Calculated properties

PET-OMat-S (machine-learned potential) predicts that In3GaN4 (space group P-43m) has a K0 of 128 GPa. MACE-MPA-0 (machine-learned potential) gives CdZn5O6 (space group P3m1) a K0 of 118 GPa.